Calculated properties

MnCo3Pt2Ni2 (P-4m2), 12 GPa by r2SCAN+rVV10 => calculated electronic band gap 0.00 eV